DFT results

At the r2SCAN level, interstitial S diffusion in Ni2Al3 (P-3m1, #164) (resting configuration: S on an Ni site, Ni pushed out, highest-energy saddle for in-plane (001) diffusion, S bonded to 5 Ni and 4 Al, Al atoms shifted from lattice positions) shows a minimum S-Ni distance of 2.22 Å, a minimum S-Al distance of 2.59 Å, a distance from S to the nearest ideal Al lattice site (vacant) of 0.32 Å and a S jump distance of 1.44 Å.